DFT results

formula; symmetry; system; functional; remark; result
AlIn3SbAs3; Pm; -; r2SCAN; -; "ρ 5.229 g/cm3; average nearest-neighbour interatomic distance 2.587 Å; cell length a 7.078 Å; unit cell dimension b 4.308 Å; c 7.477 Å; conventional unit cell angle β 90.04 °"
ordered Sr2Cd0.5Hg0.5As2; Cm, monoclinic; +0.5% isotropic strain within the (001) plane; DD-RSH-CAM+SOC; -; calculated band gap E_g 0.9 eV
CsInBiH; P3m1; -; PET-MAD-S 1.6 (machine-learned potential); without LO-TO splitting; top zone-centre optical mode 1473 1/cm
Sc2Ru3Ga; Cmmm; -; HSE12s; without LO-TO splitting; top zone-centre optical mode 277 1/cm